Calculated properties

short-circuited Ag(111)/Hf₀.₅Zr₀.₅O₂(001)/Ag(111) capacitor with a polar Pca2_1 film, 8-cation-plane slab with ordered cations, fcc Ag epitaxially strained to the slab, atomically abrupt contacts, no domain walls, zero of polarization at cubic fluorite by TASK on r²SCAN+rVV10 geometries (remark: the same calculation in HSE06 missed its lab check) => Φn (P pointing away from the interface) 2.12 eV, EC − EF at the interface that the polarisation points towards 2.39 eV, depth of the valence-band maximum below the electrode Fermi level (P away from the interface) 3.23 eV, Φp (P pointing toward the interface) 2.95 eV
BH2OC(CH3)(CHC(CH3)(O)) adsorbed on Cu(111) by optB88-vdW//rev-vdW-DF2 (remark: the same calculation in rev-vdW-DF2 missed its lab check) => adsorption energy E_ads (negative = bound) -0.20 eV, E_form using BH₃, H₂O, CH₄ and H₂ gases as references 3.28 eV
Ir(111)-(2×2) with 0.25 ML of O in fcc sites, surface Ir atom (bonded to O and 9 Ir, and to C of the adsorbate; 1.0 Å below the adsorbate-free surface's top heavy atom) beside the adsorbed product of the step Pt(MeCp)Me3 → C9H15Pt* + H* (Pt(MeCp)Me3 dissociates at a C-H bond of the ring's methyl), surface coverage 0.98 nm⁻² by r²SCAN+rVV10 (remark: the product may have lower forms) => interatomic distance between bonded Ir and O atoms 2.06 angstrom, length of the shortest iridium–iridium bond 2.59 angstrom, maximum bond distance r_max(Ir–Ir) 2.97 angstrom, d(Ir–C_ads) 2.14 angstrom
extra La atom in hydrogenated amorphous silicon carbide (SiC:H) with 42% H, in charge state +1, mean value across supercells by r²SCAN+rVV10 on r²SCAN geometries (remark: not checked against measurements; the glass is a bond-switching model; a lower path may be missing) => energy barrier to migrate 10 Å from the most stable site 2.95 eV
ordered Hf₀.₅Zr₀.₅O₂ (Pc, #7), H–Sc complex (Hᵢ–Sc_Hf), C1-symmetric defect in the 0 charge state, polar orthorhombic host with alternating hafnium and zirconium (001) planes by PBEsol at r²SCAN's lattice => d(H–O) at the defect 0.988 angstrom, H...O separation between the hydrogen of the defect and the closest acceptor it points towards 2.032 angstrom
amorphous SiO₂ with 4.1 OH per 100 Å² of surface, MoCl5 adsorbed on a full inhibitor layer of methanesulfonic acid (bound by MeSO3H + OH* → CH3SO3* + H2O; 3.4 per nm²), less one molecule per cell,, supercell area of 1.45 nm² by r²SCAN+rVV10 (remark: one patch of a glass that a learned potential made; the slab has a lower form) => minimum interatomic distance between Mo of the adsorbed molecule and O of the inhibitor layer 2.26 angstrom, z(Mo, precursor) − z(top heavy atom, undisturbed layer) 0.3 angstrom, q_Bader of the adsorbed molecule -0.07 e
amorphous Si3N4 with 4.3 NH2 and 4.3 NH per nm², reaction N-H* + MoCl5 → N-MoCl4* + HCl at a full inhibitor layer of 2,2,6,6-tetramethyl-3,5-heptanedione (enol) (bound by Hthd + NH2* → C11H19O2* + NH3; 1.7 per nm²), 1.16 nm² cell by rev-vdW-DF2//r²SCAN+rVV10 (remark: not checked against measurements; a higher saddle may lie on the way; from a constrained structure, not a true saddle; its edge-sharing tetrahedra may be unusually reactive; one patch of a glass that a learned potential made; the slab has a lower form) => ETS − E(separated reactants) 1.16 eV, inhibitor-induced shift in transition-state energy (inhibited minus uninhibited surface, each at its best site) 2.00 eV
bare (100) face of TiN, 1-hexene adsorbed, lateral cell area 1.16 nm², under 10 Pa of gas by transition-state theory on r²SCAN+rVV10 (remark: not checked against measurements; crowded by its periodic images) => log₁₀ of the equilibrium fractional surface coverage of the undissociated molecule at 250 °C, reactions excluded -5.6
undercoordinated O with one Al neighbor near the interface of amorphous Al₂O₃ on monolayer MoS₂, within non-crystalline Al₂O₃, 0.3 Å from interface no. 2 by TASK (remark: one site in one model; a metastable level in HSE06; a nearby site is lower; a lower state of another sort isn't counted; includes a wider rearrangement of the stack; the carrier is trapped on other atoms nearby; not converged with the cell's size; the same calculation in HSE06 missed its lab check) => trap level Et(0/-1) measured from EV of the MoS₂ monolayer 1.15 eV
2H-WSe₂ (P6₃/mmc, #194), Mn in an interstitial position (Mnᵢ) by r²SCAN+rVV10 with HSE06 band edges (remark: a lower state may be missing; a charge may not be stable; such peaks were too low in GaN) => peak photon energy emitted if hole capture by the +1 charge state is radiative 0.97 eV
ligand dissociation (Al(N(CH₃)₂)3Cl* → Al(N(CH₃)₂)2Cl* + N(CH₃)₂*) on the Al/Sc termination of Al₃Sc(111) by harmonic transition-state theory on rev-vdW-DF2 (remark: this method missed its lab check on barriers) => log10 of the forward rate coefficient in s⁻¹ at 200 °C 7.4, log10 of the forward rate coefficient in s⁻¹ at 300 °C 8.5, log10 of the forward rate coefficient in s⁻¹ at 400 °C 9.3, log10 of the reverse reaction rate per site in s⁻¹ at unit coverages and 300 °C 6.0
low-density a-InGaZnO₄ model with ρ = 4.75 g·cm⁻³, O atom (bonded to 2 Ga and 1 Zn; 2.78 Å from the defect) at an O vacancy holding two H (charge +2; as one H on metal and a hydroxyl; the missing O was bonded to 2 In and 1 Ga; nearest metals Ga at 1.7 Å, In at 2.0 Å, In at 2.4 Å, Ga at 3.3 Å and Zn at 3.8 Å) by r²SCAN (remark: such values missed their lab check; a learned potential made the glass) => ¹⁷O quadrupolar coupling constant C_Q 5.41 MHz, η (EFG) 0.62
SiH3(NMe2) adsorbed on bare bixbyite Y2O3(111), adsorbed as the whole molecule, 0.52 per square nanometre by ωB97M-V//r²SCAN+rVV10 (remark: not checked against measurements) => adsorption energy (negative if bound) -1.84 eV
pseudomorphic Re overlayer on Rh(110), 2 atomic layers by r²SCAN+rVV10 (remark: the slab's magnetism may be an artefact) => vacuum level relative to the Fermi level 4.75 eV, shortest distance between the first layer and substrate Rh atoms 2.64 angstrom, net atomic charge from Bader analysis, per first-layer atom 0.27 e, magnitude of the Hirshfeld spin moment per top-layer atom 0.01 μ_B, surface d-band center vs. EF, top layer -0.86 eV
rutile SnO2 (P42/mnm), Si on O's site by G0W0 from r²SCAN + r²SCAN relaxation energies (remark: an unsure finite-size correction; the host's gap may be too narrow; the carriers probably lie mostly on the host's atoms; not converged with the cell's size; not checked against measurements) => E(+6/+4) - E_VBM 1.41 eV
bilayer SnSe₂ in the antiparallel AbC CbA configuration, biaxially strained by -2%, stacking written from the bottom layer up, anion sites capitalized by LDA (remark: not checked against measurements) => stacking energy ΔE_stack relative to the AbC AcB registry 97.76 meV per unit cell, spacing of the atomic planes bounding the van der Waals gap 3.732 angstrom